Computed values

Calculations on WAl16Ga8In7O48 [No. 5] with DFT (r2SCAN) (remark: the magnetic order is undecided) yield a total magnetic moment per atom of 0.04 Bohr magnetons per atom.
With r²SCAN+U, we obtain for Mo8Ga7CoO32 [No. 42] (remark: the magnetic order is undecided) a total magnetic moment per atom of 0.04 Bohr magnetons per atom.
Calculations on GaInSeS [No. 164] with r²SCAN+rVV10 yield a total magnetic moment per atom of 0.00 Bohr magnetons per atom.
Calculations on Sr2OF2 [No. 132] with r²SCAN+rVV10 yield a total magnetic moment per atom of 0.00 Bohr magnetons per atom.
With r²SCAN+rVV10, we obtain for CrCu2S4 [No. 111] a total magnetic moment per atom of 0.00 Bohr magnetons per atom.
With DFT (r2SCAN), we obtain for K3GeTe3 [C2/m] a total magnetic moment per atom of 0.00 Bohr magnetons per atom.
Calculations on Ga8Ag8Te7SeS8 [No. 1] with HSEsol yield a total magnetic moment per atom of 0.00 Bohr magnetons per atom.
Calculations on Pm2InTe [Cmcm] with r²SCAN+rVV10 (remark: 4f moments left out) yield a total magnetic moment per atom of 0.00 Bohr magnetons per atom.